* TaNbS4, ultrathin sheet: PET-OMat-S (machine-learned potential) (remark: doubtful: the cell and its end members may not have kept one structure) energy of mixing from TaS2 and NbS2 as such sheets -4.541 meV/atom